Crystal & System & Functional & Result \\
\hline
gas-phase protonolysis TS for HfCl4 + (CH3)2NNH2 → Hf(CH3N(CH3)NH)Cl3 + HCl & on the singlet potential energy surface & ωB97X-D3(BJ) & H-Cl distance (forming bond) 1.34 Å; H-Cl Mayer bond order (forming bond) 0.83 \\
product complex of the gas-phase protolysis ScCp2Cl + HI → ScCp2I + HCl & singlet & ωB97X-D3(BJ) & H-Cl distance (bond that the reaction forms) 1.34 Å; H-Cl Mayer bond order (bond that the reaction forms) 0.79 \\